Computed values

We ran r2SCAN on Nb4Ru5Zn (space group P4/mmm) and found that its modulus of rigidity (G) is 55.0 GPa, its tensile modulus is 153 GPa, its ν is 0.39, its crystal density is 10.2 g/cm3, its bulk modulus under hydrostatic loading is 231 GPa and its universal anisotropy factor AU is 1.7. We ran r2SCAN on Bi₂SnPt₃ (space group Cmcm) and found that its modulus of rigidity (G) is 34.6 GPa, its tensile modulus is 94.8 GPa, its ν is 0.37, its crystal density is 14 g/cm3, its bulk modulus under hydrostatic loading is 122 GPa and its universal anisotropy factor AU is 0.64. We ran r²SCAN+rVV10 on GaGeSb (space group P-3m1) and found that its modulus of rigidity (G) is 36.2 GPa, its tensile modulus is 89.9 GPa, its ν is 0.24, its crystal density is 5.49 g/cm3, its bulk modulus under hydrostatic loading is 58.3 GPa and its universal anisotropy factor AU is 0.38. When Cd₂GeAs₄ (space group Pnma) is calculated with r2SCAN, the modulus of rigidity (G) is 22.2 GPa, the tensile modulus is 58.0 GPa, the ν is 0.31, the crystal density is 5.72 g/cm3, the bulk modulus under hydrostatic loading is 49.0 GPa and the universal anisotropy factor AU is 0.33.